{"compound": "Cp overlayer on the mixed Al/Sc-terminated (111) face of Al₃Sc", "system": "2.03 nm² cell", "method": "rev-vdW-DF2", "remark": "not checked against measurements", "mean formation energy per adsorbate (0.5 per nm², against CH4(g) and H2(g)) [eV]": 4.35, "mean formation energy per adsorbate (1.0 per nm², against CH4(g) and H2(g)) [eV]": 4.39, "mean formation energy per adsorbate (1.5 per nm², against CH4(g) and H2(g)) [eV]": 4.43, "mean formation energy per adsorbate (2.0 per nm², against CH4(g) and H2(g)) [eV]": 4.48, "mean formation energy per adsorbate (2.5 per nm², against CH4(g) and H2(g)) [eV]": 4.56}
{"compound": "an adlayer of atomic P on Si-terminated tetragonal MoSi2(112)", "system": "1.24 nm² cell", "method": "optB88-vdW//rev-vdW-DF2", "remark": "not checked against measurements; the surface itself rearranges", "mean formation energy per adsorbate (7.3 per nm², against PH3(g) and H2(g)) [eV]": -0.73}
{"compound": "an adlayer of WCp on Si-terminated tetragonal WSi2(112)", "system": "1.66 nm² cell", "method": "rev-vdW-DF2", "remark": "not checked against measurements", "mean formation energy per adsorbate (4.2 per nm², against W(s), CH4(g) and H2(g)) [eV]": 4.76}
{"compound": "Al-terminated RuAl(100) with an adlayer of F atoms", "system": "1.07 nm² cell", "method": "r²SCAN+rVV10//rev-vdW-DF2", "remark": "not checked against measurements; the surface itself rearranges; may include the slab's own magnetism; may be far too high, as forms that rebuild the surface were set aside", "mean formation energy per adsorbate (22.3 per nm², against F2(g)) [eV]": -3.97}